Simulation summary

Q: What does r²SCAN give for Li₄CuBr₅ (space group R3m, No. 160) (ε_[112̄0] = -1%, uniaxial)?
A: The CBM effective mass is 0.38 m0.